Simulation summary

Task: estimate the r²SCAN+rVV10 result for C12H8MoN2O4Zn (space group P21/m).
Answer: me* along c 2.4 m_0, electron mass parallel to the b-axis 7.4 m_0 and electron effective mass perpendicular to the bc plane 48 m_0

Task: estimate the HSE06 result for Cs2Li2NiF6 (space group C2/m).
Answer: theoretical min. direct gap 5.96 eV

Q: What does HSE06 give for LaTe2 (lanthanum ditelluride) (space group Pma2)?
A: The theoretical band-gap energy (incl. SOC) is 0.00 eV.

Task: estimate the r2SCAN result for ScMg2Cu9 (space group R-3m).
Answer: main component Vzz of the EFG tensor at Sc 3.14 ×10²¹ V/m², scandium electric field gradient (EFG) asymmetry parameter 0.00, unsigned quadrupole coupling constant (QCC) of Sc 16.7 MHz, position of the highest-frequency peak in the scandium NQR spectrum 3.58 MHz, main component Vzz of the EFG tensor at Mg 0.05 ×10²¹ V/m² and magnesium electric field gradient (EFG) asymmetry parameter 0.00

Q: What does r2SCAN give for Ag5Cl2F5 (space group P-1)?
A: The mean Bader basin volume V_Bader of Ag is 17.4 Å^3, the mean Bader basin volume V_Bader of Cl is 23.0 Å^3 and the mean Bader basin volume V_Bader of F is 13.2 Å^3.

Q: What does HSE06 give for KAs4O6Br (space group P6/mmm)?
A: The theoretical E_gap is 4.3 eV.

Q: What does r2SCAN give for Pr3NS3 (space group Pnma)?
A: The elastic stiffness constant C11 is 74.7 GPa, the elastic stiffness constant C12 is 50.3 GPa, the elastic stiffness constant C13 is 25.7 GPa, the elastic stiffness constant C22 is 139 GPa, the elastic stiffness constant C23 is 48.6 GPa and the elastic stiffness constant C33 is 85.8 GPa.

Task: estimate the r2SCAN result for Mn2Pt9Ga (space group P4/mmm).
Answer: atomic volume 15 Å^3/atom

Q: What does r²SCAN shifted to the HSE06 gap give for ilmenite-type lithium metaarsenate?
A: The RI at 589 nm (polarization ⊥ c) is 1.86 and the refractive index n in the crystallographic c direction at λ = 589 nm is 1.78.

Q: What does r2SCAN give for SrVO2(SeO3)F (space group Pbca)?
A: The unsigned quadrupole coupling constant (QCC) of V is 7.93 MHz, the position of the highest-frequency peak in the vanadium NQR spectrum is 1.64 MHz, the main component Vzz of the EFG tensor at Se is -37.7 ×10²¹ V/m², the selenium electric field gradient (EFG) asymmetry parameter is 0.32, the main component Vzz of the EFG tensor at F is 5.28 ×10²¹ V/m² and the fluorine electric field gradient (EFG) asymmetry parameter is 0.21.

Q: What does r²SCAN+rVV10 give for the 121Sb Mössbauer spectrum of Ag2CuSbTe4 (space group I-42m)?
A: The Sb isomer shift relative to InSb is -2.44 mm/s, the Mössbauer quadrupole coupling of antimony is 0.11 mm/s, the main component Vzz of the EFG tensor at Sb is -0.24 ×10²¹ V/m² and the antimony electric field gradient (EFG) asymmetry parameter is 0.00.

Q: What does r²SCAN+rVV10 shifted to the HSE06 gap give for FrAcSe2 (space group R-3m)?
A: The long-wavelength limit of the optical refractive index n∞ is 2.18, the ε_inf is 4.74, the index of refraction n for 589 nm light is 2.29, the optical birefringence (λ → ∞) is 0.056, the birefringence at a wavelength of 589 nm is 0.071 and the Abbe number is 13.

Q: What does r2SCAN give for Sc6Ga2Al (space group P-62m)?
A: The reflectance at 450 nm is 45 %, the reflectance at 550 nm is 52 %, the reflectance at 633 nm is 56 % and the reflectance at 650 nm is 56 %.

Q: What does r2SCAN give for Zr3TiZn4 (space group P4/mmm)?
A: The atomic volume is 18 Å^3/atom.

Q: What does r2SCAN give for Cu7AlSe8 (space group C2)?
A: The copper 3d density of states at the Fermi energy per eV per copper atom is 0.56, the aluminum 3p density of states at the Fermi energy per eV per aluminum atom is 0.062 and the selenium 4p density of states at the Fermi energy per eV per selenium atom is 0.81.

Task: estimate the r²SCAN+rVV10 result for Y6Ge3TeSe2 (space group C2/m).
Answer: perceptual lightness L* 66, CIELAB red-green coordinate a* 3, colour coordinate b* 2 and C* value in CIELAB color space 4

Task: estimate the r2SCAN result for Hf6FeGe2 (space group P-62m).
Answer: atomic volume 19 Å^3/atom

Q: What does r2SCAN give for Hf3NbZn8 (space group P3m1)?
A: The mean Bader charge on hafnium atoms is 1.16 e, the mean Bader charge on niobium atoms is 0.49 e and the mean Bader charge on zinc atoms is -0.49 e.

Q: What does r2SCAN give for VNiPt4 (space group C2/m)?
A: The density of states at the Fermi level with spin-orbit coupling is 0.93 per eV per atom and the cohesive energy per atom with spin-orbit coupling (SOC) is 5.28 eV atom⁻¹.

Q: What does r²SCAN+rVV10 shifted to the HSE06 gap give for K2AcBiS4 (space group P2/m)?
A: The long-wavelength limit of the optical refractive index n∞ is 2.40, the ε_inf is 5.75, the index of refraction n for 589 nm light is 2.58, the optical birefringence (λ → ∞) is 0.191, the birefringence at a wavelength of 589 nm is 0.266 and the Abbe number is 9.6.

Q: What does r2SCAN give for Ba2SrO3 (space group Immm)?
A: The energy separation between the two highest valence bands is 0.16 eV.

Q: What does r2SCAN give for HgRhPuO6 (space group P-31c)?
A: The mean Bader basin volume V_Bader of Hg is 17.8 Å^3, the mean Bader basin volume V_Bader of Rh is 11.4 Å^3, the mean Bader basin volume V_Bader of Pu is 13.3 Å^3 and the mean Bader basin volume V_Bader of O is 12.9 Å^3.

Q: What does r²SCAN+U give for Co2P2O7 (space group P-1)?
A: The hole effective mass at 25° from [11−1] is 5.4 m_0, the hole effective mass at 16° from [101] is 7.3 m_0 and the hole effective mass at 6° from [1−1−1] is 16 m_0.

Task: estimate the r²SCAN shifted to the HSE06 gap result for ThS2 (thorium disulfide) (space group Fm-3m).
Answer: direct optical absorption onset E_onset at 10 μm⁻¹ 3.58 eV, 589 nm absorption coefficient due to k-conserving transitions 0.00 per μm and ideal solar cell efficiency η (thickness L = 0.5 μm, direct absorption) 1.2 %